Relaxed structures from a DFT study of interstitial Zr at the perfect screw dislocation in Si (Fd-3m)

They can include metastable forms and reference structures, such as a clean host or a free molecule. Learned potentials proposed many of the starting structures, and made any amorphous part.

The defect in the dipole's cell (Si576Zr, charge +1, net moment 1 μB), relaxed in r2SCAN:
577
Lattice="20.3435 -18.8596 1.9249 19.8426 18.8596 -1.9245 0 0 15.3992" pbc="T T T"
Si 28.89 9.816 -0.958
Si 13.285 8.963 -0.687
Si 26.658 9.069 -0.731
Si 13.279 6.606 -0.623
Si 15.504 9.771 -0.551
Si 24.414 13.008 -0.576
Si 17.765 5.875 -0.459
Si 24.441 5.924 -0.529
Si 19.976 9.038 -0.492
Si 22.197 9.843 -0.535
Si 15.505 12.13 -0.52
Si 22.191 12.201 -0.484
Si 19.983 6.682 -0.449
Si 17.723 12.932 -0.444
Si 17.793 3.521 -0.319
Si 17.702 15.287 -0.312
Si 19.913 16.105 -0.291
Si 28.822 0.59 -0.051
Si 13.571 -0.453 0.049
Si 15.736 0.362 -0.027
Si 39.06 0.389 0.011
Si 19.853 18.456 -0.046
Si 5.6 0.441 0.081
Si 24.638 -3.5 0.396
Si 13.504 -2.811 0.36
Si 5.488 2.785 0.358
Si 34.529 3.492 0.383
Si 26.855 -2.677 0.531
Si 32.303 2.687 0.519
Si 11.319 -3.702 0.643
Si 7.719 3.507 0.608
Si 11.306 -6.02 0.717
Si 7.71 5.881 0.704
Si 29.121 -6.678 0.839
Si 30.015 6.67 0.84
Si 30.021 9.03 0.917
Si 9.055 -6.685 1.042
Si 9.923 9.013 0.972
Si 9.925 6.649 1.051
Si 31.344 -5.939 1.175
Si 27.772 3.638 1.221
Si 27.774 5.972 1.168
Si 12.157 9.759 1.19
Si 25.546 9.851 1.237
Si 31.342 -3.564 1.309
Si 14.412 5.841 1.346
Si 25.546 12.214 1.3
Si 6.765 -2.665 1.377
Si 12.205 2.676 1.35
Si 16.633 6.644 1.439
Si 23.325 6.706 1.406
Si 16.628 9.001 1.389
Si 23.32 9.063 1.373
Si 18.848 9.804 1.432
Si 14.378 12.916 1.388
Si 4.546 -3.488 1.499
Si 33.578 -2.802 1.529
Si 25.576 2.788 1.53
Si 14.426 3.483 1.493
Si 21.106 5.903 1.483
Si 18.841 12.159 1.474
Si 21.059 12.967 1.464
Zr 30.571 -0.704 1.555
Si 10.287 -0.55 1.603
Si 18.918 2.736 1.64
Si 21.129 3.547 1.616
Si 21.031 15.32 1.603
Si 33.506 -0.439 1.778
Si 23.372 -0.379 1.92
Si 2.2 0.417 1.905
Si 12.406 0.353 1.883
Si 18.987 0.386 1.907
Si 25.554 0.433 1.865
Si 35.727 0.387 1.919
Si 16.781 -0.432 1.956
Si 6.679 -0.34 2.026
Si 19.159 -16.119 2.179
Si 21.371 -15.305 2.201
Si 21.279 -3.538 2.212
Si 16.832 -2.784 2.187
Si 21.347 -12.951 2.332
Si 19.089 -6.697 2.338
Si 21.307 -5.892 2.35
Si 14.619 -3.588 2.29
Si 23.491 -2.722 2.261
Si 35.654 2.728 2.263
Si 4.363 3.574 2.284
Si 16.886 -12.212 2.371
Si 23.565 -12.151 2.408
Si 16.877 -9.855 2.422
Si 23.561 -9.794 2.44
Si 19.099 -9.053 2.38
Si 14.631 -5.943 2.419
Si 14.661 -13.007 2.463
Si 25.774 -6.637 2.514
Si 10.155 -2.773 2.511
Si 12.413 -9.089 2.62
Si 25.78 -8.991 2.578
Si 12.416 -6.741 2.629
Si 28.003 -3.507 2.575
Si 31.133 3.487 2.563
Si 28.008 -5.876 2.707
Si 8.815 2.866 2.655
Si 31.146 5.854 2.695
Si 8.713 0.561 2.931
Si 28.893 9.828 2.897
Si 7.935 -5.867 3.034
Si 11.059 5.847 3.043
Si 32.506 -6.745 3.112
Si 28.898 2.832 3.095
Si 26.665 6.71 3.146
Si 26.664 9.069 3.137
Si 7.947 -3.498 3.154
Si 28.762 0.516 3.155
Si 11.062 3.481 3.183
Si 13.285 6.63 3.227
Si 13.28 8.991 3.161
Si 30.184 -2.811 3.278
Si 24.442 5.929 3.327
Si 15.504 9.78 3.295
Si 22.193 9.837 3.312
Si 15.5 12.138 3.326
Si 24.409 12.999 3.263
Si 17.758 5.869 3.387
Si 19.977 6.676 3.397
Si 19.972 9.032 3.355
Si 22.188 12.194 3.362
Si 17.719 12.939 3.404
Si 34.71 -3.586 3.455
Si 3.397 -2.719 3.48
Si 15.566 2.697 3.475
Si 17.782 3.512 3.526
Si 24.46 3.575 3.454
Si 17.698 15.295 3.539
Si 36.925 -2.783 3.551
Si 22.249 2.767 3.562
Si 19.909 16.108 3.561
Si 3.246 -0.379 3.818
Si 26.713 -0.375 3.813
Si 36.884 -0.431 3.793
Si 15.606 0.356 3.831
Si 22.301 0.416 3.827
Si 39.09 0.39 3.833
Si 19.843 18.458 3.825
Si 13.381 -0.46 3.931
Si 20.108 -0.402 3.856
Si 5.41 0.436 3.896
Si 32.455 0.389 3.864
Si 22.496 -16.093 4.099
Si 18.036 -15.339 4.137
Si 17.951 -3.569 4.127
Si 20.162 -2.753 4.106
Si 13.49 -2.803 4.208
Si 5.475 2.794 4.208
Si 18.007 -12.983 4.276
Si 24.687 -12.932 4.335
Si 20.228 -12.18 4.266
Si 20.218 -9.823 4.308
Si 15.754 -6.725 4.332
Si 22.43 -6.664 4.301
Si 17.973 -5.923 4.257
Si 24.626 -3.502 4.25
Si 34.524 3.499 4.254
Si 13.536 -12.239 4.435
Si 15.757 -9.082 4.364
Si 22.44 -9.022 4.351
Si 24.652 -5.861 4.399
Si 26.848 -2.696 4.39
Si 30.345 -0.492 4.444
Si 32.296 2.713 4.39
Si 26.91 -12.153 4.507
Si 13.537 -9.886 4.5
Si 26.908 -9.798 4.52
Si 11.258 -3.526 4.458
Si 7.659 3.683 4.494
Si 11.266 -5.9 4.553
Si 7.67 6.001 4.569
Si 29.14 -6.69 4.695
Si 30.013 6.655 4.689
Si 29.138 -9.049 4.767
Si 9.929 9.02 4.822
Si 30.019 9.018 4.764
Si 9.051 -6.668 4.9
Si 9.923 6.662 4.895
Si 31.391 -6.021 5.018
Si 27.794 5.897 5.035
Si 31.415 -3.697 5.134
Si 27.802 3.528 5.121
Si 12.162 9.763 5.062
Si 25.532 9.87 5.083
Si 6.773 -2.696 5.197
Si 12.215 2.648 5.227
Si 14.409 5.831 5.193
Si 16.627 9 5.236
Si 23.313 9.066 5.223
Si 25.531 12.224 5.151
Si 14.385 12.91 5.248
Si 4.551 -3.504 5.337
Si 14.434 3.469 5.346
Si 21.098 5.906 5.331
Si 16.631 6.641 5.288
Si 23.316 6.709 5.255
Si 18.849 9.805 5.279
Si 18.844 12.162 5.32
Si 21.063 12.971 5.311
Si 33.599 -2.808 5.386
Si 25.577 2.783 5.386
Si 21.04 15.328 5.449
Si 8.691 0.531 5.452
Si 18.908 2.737 5.484
Si 21.12 3.551 5.462
Si 33.663 -0.454 5.676
Si 6.572 -0.373 5.731
Si 18.973 0.385 5.73
Si 25.635 0.437 5.716
Si 16.782 -0.434 5.757
Si 23.426 -0.376 5.783
Si 2.204 0.416 5.801
Si 35.83 0.368 5.765
Si 12.301 0.323 5.876
Si 19.168 -16.121 6.024
Si 21.38 -15.313 6.046
Si 16.824 -2.784 6.027
Si 14.614 -3.593 6.134
Si 21.283 -3.534 6.066
Si 23.497 -2.719 6.12
Si 35.68 2.708 6.106
Si 4.361 3.572 6.139
Si 21.354 -12.958 6.18
Si 16.885 -12.208 6.225
Si 19.098 -9.05 6.233
Si 19.089 -6.695 6.192
Si 21.308 -5.889 6.203
Si 14.662 -13.005 6.324
Si 23.573 -12.157 6.258
Si 16.877 -9.851 6.275
Si 23.563 -9.802 6.29
Si 14.631 -5.947 6.26
Si 12.406 -9.087 6.443
Si 25.79 -9.024 6.424
Si 12.408 -6.73 6.431
Si 25.78 -6.663 6.361
Si 28.002 -3.528 6.43
Si 8.823 2.753 6.361
Si 31.123 3.484 6.437
Si 10.163 -2.883 6.503
Si 28.008 -5.889 6.556
Si 31.136 5.855 6.553
Si 28.889 9.819 6.742
Si 10.267 -0.578 6.781
Si 7.917 -5.862 6.891
Si 30.439 -0.646 6.868
Si 11.043 5.843 6.886
Si 32.512 -6.746 6.995
Si 7.916 -3.497 7.032
Si 30.251 -2.951 6.997
Si 11.031 3.475 7.005
Si 26.647 6.734 6.959
Si 13.286 8.962 7.011
Si 26.654 9.081 6.966
Si 28.914 2.749 7.052
Si 13.28 6.607 7.075
Si 15.505 9.769 7.147
Si 24.411 13.011 7.121
Si 17.763 5.877 7.239
Si 24.435 5.929 7.171
Si 19.981 6.684 7.249
Si 19.973 9.04 7.206
Si 22.194 9.845 7.163
Si 15.506 12.127 7.178
Si 22.188 12.203 7.215
Si 34.721 -3.596 7.304
Si 3.414 -2.719 7.322
Si 15.581 2.706 7.333
Si 24.448 3.574 7.301
Si 17.724 12.932 7.256
Si 36.929 -2.785 7.411
Si 22.235 2.768 7.406
Si 17.791 3.523 7.379
Si 17.705 15.286 7.389
Si 19.914 16.104 7.409
Si 32.463 0.331 7.599
Si 13.57 -0.452 7.747
Si 3.373 -0.376 7.678
Si 20.067 -0.403 7.695
Si 26.66 -0.382 7.725
Si 36.894 -0.436 7.67
Si 15.735 0.364 7.67
Si 22.267 0.416 7.653
Si 39.077 0.389 7.7
Si 19.852 18.456 7.654
Si 5.598 0.44 7.78
Si 22.492 -16.091 7.959
Si 18.047 -15.335 7.982
Si 17.94 -3.565 7.974
Si 20.15 -2.753 7.953
Si 28.776 0.536 7.999
Si 18.015 -12.982 8.122
Si 20.233 -12.178 8.112
Si 22.433 -6.666 8.15
Si 17.963 -5.921 8.107
Si 24.634 -3.511 8.101
Si 13.503 -2.811 8.058
Si 5.487 2.784 8.057
Si 34.534 3.477 8.088
Si 24.69 -12.933 8.194
Si 20.222 -9.824 8.156
Si 15.751 -9.08 8.215
Si 22.443 -9.022 8.199
Si 15.744 -6.723 8.183
Si 24.656 -5.869 8.244
Si 26.854 -2.704 8.248
Si 32.316 2.659 8.212
Si 13.525 -12.226 8.288
Si 13.523 -9.862 8.348
Si 11.319 -3.701 8.342
Si 7.719 3.505 8.308
Si 26.905 -12.135 8.405
Si 26.906 -9.786 8.398
Si 11.306 -6.019 8.417
Si 7.711 5.879 8.404
Si 29.147 -6.689 8.545
Si 30.013 6.676 8.541
Si 29.143 -9.05 8.621
Si 30.021 9.034 8.617
Si 9.054 -6.683 8.742
Si 9.926 9.006 8.674
Si 9.926 6.644 8.752
Si 31.378 -5.962 8.887
Si 27.754 3.681 8.925
Si 27.764 6.004 8.862
Si 12.164 9.742 8.9
Si 25.541 9.861 8.934
Si 31.388 -3.611 8.99
Si 12.205 2.677 9.05
Si 14.411 5.843 9.047
Si 25.543 12.222 8.998
Si 6.762 -2.665 9.077
Si 16.633 6.644 9.14
Si 23.32 6.711 9.105
Si 16.627 9.001 9.09
Si 23.317 9.068 9.072
Si 18.847 9.805 9.133
Si 14.385 12.901 9.095
Si 4.543 -3.486 9.198
Si 33.598 -2.813 9.23
Si 25.569 2.793 9.229
Si 14.426 3.485 9.193
Si 21.101 5.906 9.182
Si 18.839 12.16 9.176
Si 21.057 12.967 9.165
Si 10.286 -0.549 9.301
Si 18.913 2.737 9.339
Si 21.123 3.551 9.316
Si 21.028 15.321 9.307
Si 33.564 -0.463 9.501
Si 23.336 -0.381 9.625
Si 2.199 0.416 9.606
Si 12.406 0.354 9.583
Si 18.976 0.387 9.61
Si 25.505 0.434 9.56
Si 35.761 0.363 9.609
Si 16.774 -0.431 9.657
Si 6.676 -0.34 9.727
Si 19.166 -16.119 9.876
Si 21.375 -15.304 9.899
Si 21.274 -3.54 9.911
Si 16.829 -2.783 9.886
Si 21.35 -12.95 10.031
Si 19.086 -6.699 10.038
Si 21.304 -5.894 10.049
Si 14.618 -3.588 9.989
Si 23.483 -2.723 9.959
Si 35.674 2.707 9.957
Si 4.363 3.574 9.984
Si 16.886 -12.216 10.071
Si 23.568 -12.149 10.107
Si 16.876 -9.858 10.122
Si 23.564 -9.792 10.14
Si 19.097 -9.055 10.08
Si 14.631 -5.942 10.119
Si 14.663 -13.019 10.162
Si 25.786 -6.634 10.214
Si 10.154 -2.772 10.21
Si 31.157 3.496 10.245
Si 12.413 -9.087 10.32
Si 25.784 -8.989 10.278
Si 12.416 -6.739 10.329
Si 28.033 -3.508 10.282
Si 28.024 -5.874 10.402
Si 8.814 2.865 10.355
Si 31.155 5.859 10.39
Si 28.796 0.567 10.495
Si 8.711 0.56 10.631
Si 28.892 9.833 10.596
Si 7.934 -5.865 10.733
Si 11.06 5.844 10.745
Si 32.518 -6.771 10.82
Si 28.914 2.875 10.765
Si 26.654 6.734 10.838
Si 26.659 9.086 10.834
Si 7.946 -3.496 10.853
Si 30.264 -2.839 10.889
Si 11.062 3.479 10.884
Si 13.285 6.625 10.935
Si 13.282 8.985 10.872
Si 24.438 5.934 11.025
Si 15.505 9.775 11.002
Si 22.192 9.838 11.013
Si 15.501 12.132 11.032
Si 24.409 12.999 10.965
Si 34.72 -3.603 11.147
Si 17.757 5.869 11.089
Si 19.977 6.677 11.098
Si 19.971 9.033 11.056
Si 22.188 12.195 11.063
Si 17.719 12.937 11.111
Si 3.395 -2.72 11.183
Si 15.565 2.698 11.176
Si 17.78 3.513 11.227
Si 24.453 3.579 11.151
Si 17.693 15.293 11.245
Si 36.929 -2.788 11.256
Si 22.243 2.77 11.26
Si 19.905 16.107 11.267
Si 26.775 -0.336 11.437
Si 3.241 -0.379 11.521
Si 36.893 -0.435 11.496
Si 15.604 0.356 11.533
Si 22.283 0.42 11.531
Si 32.556 0.383 11.495
Si 39.094 0.386 11.541
Si 19.837 18.457 11.535
Si 30.468 -0.601 11.629
Si 13.38 -0.459 11.632
Si 20.096 -0.401 11.559
Si 5.407 0.435 11.599
Si 22.496 -16.094 11.8
Si 18.044 -15.339 11.835
Si 17.949 -3.568 11.826
Si 20.159 -2.753 11.806
Si 24.633 -3.488 11.942
Si 13.49 -2.802 11.908
Si 5.473 2.793 11.909
Si 34.537 3.498 11.94
Si 18.013 -12.983 11.974
Si 24.688 -12.933 12.035
Si 20.232 -12.177 11.966
Si 20.222 -9.82 12.007
Si 22.444 -9.017 12.05
Si 15.755 -6.723 12.031
Si 22.436 -6.658 11.998
Si 17.972 -5.923 11.956
Si 13.543 -12.235 12.131
Si 15.759 -9.08 12.062
Si 24.658 -5.851 12.093
Si 26.854 -2.665 12.058
Si 32.32 2.696 12.066
Si 26.911 -12.154 12.206
Si 13.54 -9.883 12.198
Si 26.909 -9.799 12.219
Si 11.258 -3.524 12.157
Si 7.658 3.682 12.194
Si 11.266 -5.898 12.252
Si 7.669 6.001 12.269
Si 29.143 -6.693 12.393
Si 30.02 6.661 12.381
Si 29.139 -9.051 12.466
Si 9.927 9.02 12.523
Si 30.022 9.023 12.461
Si 9.051 -6.665 12.6
Si 9.922 6.662 12.596
Si 31.394 -6.029 12.721
Si 27.794 5.92 12.711
Si 31.413 -3.706 12.805
Si 27.797 3.562 12.774
Si 12.157 9.765 12.771
Si 25.533 9.868 12.788
Si 6.773 -2.696 12.898
Si 12.215 2.647 12.928
Si 14.411 5.828 12.897
Si 16.629 8.998 12.94
Si 23.314 9.065 12.924
Si 25.532 12.223 12.854
Si 4.551 -3.504 13.038
Si 14.434 3.466 13.049
Si 21.099 5.906 13.032
Si 16.632 6.639 12.992
Si 23.317 6.708 12.957
Si 18.85 9.803 12.982
Si 18.846 12.16 13.023
Si 14.38 12.91 12.953
Si 21.065 12.97 13.013
Si 33.594 -2.817 13.07
Si 25.582 2.791 13.075
Si 8.691 0.53 13.152
Si 18.909 2.737 13.185
Si 21.12 3.551 13.164
Si 21.041 15.327 13.151
Si 33.658 -0.46 13.35
Si 6.572 -0.373 13.431
Si 18.972 0.386 13.435
Si 25.671 0.445 13.37
Si 16.782 -0.434 13.46
Si 23.451 -0.367 13.459
Si 2.2 0.415 13.508
Si 35.823 0.368 13.469
Si 12.301 0.322 13.578
Si 19.169 -16.123 13.724
Si 21.38 -15.313 13.747
Si 16.825 -2.783 13.727
Si 14.615 -3.592 13.834
Si 21.287 -3.529 13.763
Si 23.502 -2.71 13.812
Si 35.676 2.71 13.804
Si 4.36 3.573 13.84
Si 21.355 -12.957 13.88
Si 16.889 -12.206 13.922
Si 19.101 -9.047 13.932
Si 19.092 -6.692 13.891
Si 21.312 -5.885 13.9
Si 14.668 -13.005 14.02
Si 23.574 -12.155 13.957
Si 16.88 -9.849 13.974
Si 23.563 -9.8 13.989
Si 14.632 -5.946 13.959
Si 12.409 -9.083 14.141
Si 25.79 -9.019 14.121
Si 12.409 -6.727 14.129
Si 25.778 -6.657 14.056
Si 27.98 -3.509 14.104
Si 30.301 -0.565 14.056
Si 8.822 2.753 14.061
Si 31.149 3.502 14.105
Si 28.003 -5.876 14.241
Si 10.164 -2.883 14.204
Si 31.146 5.868 14.246
Si 10.267 -0.578 14.482
Si 7.918 -5.862 14.592
Si 30.214 -2.858 14.624
Si 11.042 5.843 14.587
Si 32.505 -6.738 14.697
Si 7.917 -3.497 14.732
Si 28.929 2.822 14.677
Si 11.03 3.475 14.705
Si 26.657 6.718 14.662
Si 34.703 -3.594 14.995
Si 3.415 -2.72 15.024
Si 15.583 2.703 15.034
Si 24.455 3.569 14.999
Si 36.915 -2.784 15.118
Si 22.242 2.766 15.104
Si 32.404 0.397 15.209
Si 22.295 0.414 15.345
Si 3.376 -0.377 15.38
Si 20.086 -0.401 15.392
Si 36.867 -0.434 15.378
Si 26.702 -0.349 15.397
Si 22.491 -16.092 15.661
Si 18.045 -15.335 15.682
Si 17.944 -3.562 15.673
Si 20.156 -2.751 15.652
Si 18.015 -12.98 15.822
Si 20.233 -12.177 15.811
Si 22.435 -6.661 15.848
Si 17.967 -5.918 15.806
Si 24.689 -12.932 15.894
Si 20.223 -9.822 15.855
Si 15.755 -9.075 15.913
Si 22.444 -9.019 15.898
Si 15.747 -6.719 15.882
Si 24.658 -5.861 15.94
Si 13.533 -12.216 15.982
Si 13.527 -9.855 16.045
Si 26.905 -12.133 16.105
Si 26.904 -9.782 16.097
Si 29.14 -9.043 16.318
